## ZrAs2O7 in R-3
DFT (PBE) results
calculated minimum direct band gap: 3.76 eV

## KGdPd6 in P4/mmm
r2SCAN meta-GGA results
total magnetic moment per atom: 0.0 μ_B/atom

## Cd3Fe(SO4)4 in Pm
r2SCAN meta-GGA results
formation energy from the elements: -1.5 eV per atom

## Co3O2(BO3) in P2/m
r2SCAN+U results
theoretical density: 5.37 g/cm^3
formation energy with respect to competing phases: 29 meV per atom

## La2AgFeO6 in P21/c
r2SCAN+U results
mean atomic volume: 13 Å3/atom

## HgGaCl4 in P-1
rev-vdW-DF2 results
mean atomic volume: 27 Å3/atom

## Tl2CO3·H2O in Cm
r2SCAN meta-GGA results
formation energy from the elements: -1.1 eV per atom

## La2WO6 in I-42m
HSE06 hybrid DFT results
calculated minimum direct band gap: 5.83 eV
theoretical density: 6.20 g/cm^3
formation energy with respect to competing phases: 94 meV per atom